DFT results

| formula | case | functional | remark | smallest-magnitude principal value of the ¹¹B hyperfine tensor [MHz] | intermediate-magnitude principal value of the ¹¹B hyperfine tensor [MHz] | principal ¹¹B hyperfine coupling constant with the largest absolute value [MHz] | core polarisation term of the ¹¹B isotropic HFCC [MHz] |
|---|---|---|---|---|---|---|---|
| hexagonal boron nitride | Be-Be pair (Be(B)–Be(B)), at the measured lattice, charge +1, spin 3/2, about C1 symmetry, nucleus: B with 3 N at 1.42 to 1.45 Å, 3.12 Å from the atom with the most spin | HSE06 | in a test radical the isotropic part was over 25% off the all-electron value | -6.19 | -8.26 | -11.7 | 1.62 |